First-principles data

Calculations on C at the Σ11 (113)[1-10] symmetric tilt grain boundary in fcc Rh (interstitial, 8.35 solute atoms per nm²) with r²SCAN yield a shortest C-Rh contact of 2.05 Å, a Bader partial charge on the C solute of -0.54 e and a normal expansion relative to the clean grain boundary of 0.40 Å.